Simulation summary

Crystal; Symmetry; System; Method; Remark; Result
ferroelectric lithium tantalate; #161; Er_{Ta}; HSE06; "a charge may not be stable; the host's gap is unsure; 4f levels left out"; "(4+/3+) charge transition level above the VBM 0.23 eV; (4+/3+) charge transition level below the CBM 5.20 eV"
baddeleyite (zirconium dioxide); -; Ge_{Zr}-Hf_{Zr} associate, charge 0, atom: O with 1 Ge at 1.86 Å, 1 Zr at 2.08 Å and 1 Hf at 2.17 Å, 1.9 Å from the defect; r2SCAN; -; "O Bader charge q (ground state) -1.30 e; shift in the QTAIM atomic charge of O from its value in the defect-free crystal 0.00 e"